Simulation summary

When Au3In2Ga2 (C2/m) is calculated with r²SCAN, the ΔHf is -0.2 eV atom⁻¹.
We ran r2SCAN+U+rVV10 on Mn(CO3)(SO4) (P21/m) and found that its mean local plus induced spin moment per Mn atom is 3 μB.
When Sr5Sb3O (I4/mcm) is calculated with r2SCAN+rVV10, the average Bader volume per Sr atom is 21.1 Å^3, the average Bader volume per Sb atom is 53.5 Å^3 and the average Bader volume per O atom is 19.0 Å^3.
When Ca₂TiO₄ (No. 70) is calculated with r²SCAN, the energy separation between the two highest valence bands is 0.00 eV.
We ran r²SCAN on Cr₃N₂ (No. 139) (remark: metallic, and in good metals electrons carry most of the heat) and found that its K/G is 1.29, its P-wave velocity VP is 7.89 km s⁻¹, its shear wave velocity is 4.87 km s⁻¹, its Debye sound velocity vD is 5.38 km s⁻¹, its θ_Debye is 744 K and its lower limit of lattice thermal conductivity is 2.1 W m⁻¹ K⁻¹.
When RbNpN2 (C2/m) is calculated with r²SCAN, the Vzz at the Rb nucleus is -12.8 ×10²¹ V/m², the rubidium electric field gradient (EFG) asymmetry parameter is 0.30, the magnitude of the Rb quadrupole coupling constant is 41.4 MHz, the position of the highest-frequency peak in the rubidium NQR spectrum is 21.0 MHz, the Vzz at the N nucleus is -0.74 ×10²¹ V/m² and the nitrogen electric field gradient (EFG) asymmetry parameter is 0.59.
When Ba₄BiP₂ (No. 122) is calculated with r2SCAN+rVV10, the volume is 36 Å³/atom.
We ran r2SCAN+U+rVV10 on NaTlMoCl₆ (No. 163) and found that its ΔHf is -1.3 eV atom⁻¹.
When C₉H₁₆B₁₀N₂ (No. 2) is calculated with r2SCAN+rVV10, the volume is 9 Å³/atom.
We ran r2SCAN+rVV10 on BaAg₂OsCl₈ (No. 2) and found that its magnetization M is 0.0 Bohr magnetons per atom.
We ran r2SCAN+rVV10 on Pd₄SnTe₅ (No. 12) and found that its product of resistivity and electron mean free path along the least favourable axis is 38.4 ×10⁻¹⁶ Ω m².
When KSrFeCl₅ (No. 15) is calculated with r2SCAN+U+rVV10, the TCW is -1.0 K.
We ran r²SCAN on NbReSi (No. 189) and found that its volume is 15 Å³/atom.
When C10H6Br4Cl2CuN2 (C2/c) is calculated with r2SCAN+rVV10, the copper 3d occupation number per atom is 9.3, the centroid of the occupied Cu 3d PDOS (E_VBM = 0) is -2.10 eV, the carbon 2p occupation number per atom is 2.7, the centroid of the occupied C 2p PDOS (E_VBM = 0) is -5.29 eV, the nitrogen 2p occupation number per atom is 3.5 and the centroid of the occupied N 2p PDOS (E_VBM = 0) is -5.27 eV.
We ran r²SCAN on Fe₂RhPt₅ (No. 55) and found that its product of resistivity and electron mean free path along the least favourable axis is 10.7 ×10⁻¹⁶ Ω m² and its spin polarization P of the electric current is 34 %.
We ran r²SCAN on MgHfNi₂ (No. 225) and found that its shortest Hf–Ni distance is 2.67 Å and its shortest Mg–Ni distance is 2.67 Å.
When ordered Cs₀.₇₅Rb₀.₂₅H (No. 139) is calculated with r2SCAN+rVV10, the cesium 5p occupation number per atom is 6.0, the centroid of the occupied Cs 5p PDOS (E_VBM = 0) is -8.38 eV, the rubidium 4p occupation number per atom is 6.0, the centroid of the occupied Rb 4p PDOS (E_VBM = 0) is -11.01 eV, the hydrogen 1s occupation number per atom is 1.6 and the centroid of the occupied H 1s PDOS (E_VBM = 0) is -0.69 eV.
We ran r²SCAN on PdPtCu₃ (No. 12) and found that its palladium 4d occupation number per atom is 9.4, its EF-referenced center of mass of the occupied Pd 4d partial DOS is -2.88 eV, its platinum 5d occupation number per atom is 9.2, its EF-referenced center of mass of the occupied Pt 5d partial DOS is -3.16 eV, its copper 3d occupation number per atom is 9.8 and its EF-referenced center of mass of the occupied Cu 3d partial DOS is -2.49 eV.
We ran r²SCAN on NbFeCoIr (No. 47) and found that its elastic stiffness constant C11 is 240 GPa, its elastic stiffness constant C12 is 170 GPa, its elastic stiffness constant C13 is 172 GPa, its elastic stiffness constant C22 is 366 GPa, its elastic stiffness constant C23 is 211 GPa and its elastic stiffness constant C33 is 331 GPa.
When Fe2NiRh9 (P4/mmm) is calculated with r²SCAN, the ΔHf is -0.1 eV atom⁻¹.
When Sn-119 Mossbauer data on Pt₉AgSn₂ (No. 123) is calculated with r²SCAN, the Sn isomer shift relative to CaSnO₃ or SnO₂ is 1.36 mm/s, the quadrupole splitting ΔEQ of Sn is 0.07 mm/s, the Vzz at the Sn nucleus is -0.82 ×10²¹ V/m² and the tin electric field gradient (EFG) asymmetry parameter is 0.00.
We ran r²SCAN on Ba₂Pd₄InAs₃ (No. 115) and found that its reflectivity at 450 nm is 25 %, its reflectivity at 550 nm is 52 %, its reflectivity at 633 nm is 59 % and its reflectivity at 650 nm is 59 %.
We ran HSE on BaLaMnO₄ (No. 62) and found that its size of the largest magnetic moment inside any manganese atomic sphere is 3.16 μB and its size of the largest magnetic moment inside any oxygen atomic sphere is 0.11 μB.
We ran r²SCAN on BaTa₂F₁₁ (No. 72) and found that its mean net atomic charge of Ba from Bader analysis is 1.80 e, its mean net atomic charge of Ta from Bader analysis is 3.09 e and its mean net atomic charge of F from Bader analysis is -0.73 e.
We ran r²SCAN on CaAu₄As₂ (No. 166) and found that its theoretical VBM–CBM gap is 0.0 eV.
When InVO₄ (No. 30) is calculated with r²SCAN, the mean net atomic charge of In from Bader analysis is 2.04 e, the mean net atomic charge of V from Bader analysis is 2.33 e and the mean net atomic charge of O from Bader analysis is -1.09 e.
We ran r2SCAN+rVV10 on EuMn2O8 (P-3m1) and found that its lightness (L*) is 59, its a* coordinate in CIELAB color space is -3, its CIELAB b* is -6 and its chroma (C*ab) is 7.
We ran r2SCAN+U on Sr₂FeSbO₆ (No. 225) and found that its theoretical minimum direct band gap is 2.47 eV and its theoretical E_gap with SO coupling is 2.47 eV.
When V₂Sb (No. 139) is calculated with r²SCAN, the ΔHf is -0.3 eV atom⁻¹.
We ran r²SCAN on Ti4GeC2S (P-6m2) and found that its elastic stiffness constant C11 is 323 GPa, its elastic stiffness constant C12 is 90.3 GPa, its elastic stiffness constant C13 is 99.0 GPa, its elastic stiffness constant C33 is 341 GPa and its elastic stiffness constant C44 is 141 GPa.
When Y₂Sc₄Ga₃C₃ (No. 15) is calculated with r²SCAN, the ΔHf is -0.6 eV atom⁻¹.
When ScUTe₃ (No. 63) is calculated with r2SCAN+rVV10, the N(EF) with SOC is 0.16 per eV per atom.